Calculations on an O atom (bonded to 3 In at 2.05 to 2.13 Å) in amorphous InGaZnO4 (defect-free, quenched sample 6) with r2SCAN (remark: such values missed their lab check; a learned potential made the glass) yield an electric quadrupole coupling constant C_Q of the O-17 nucleus of 4.42 MHz and a quadrupolar asymmetry of 0.40.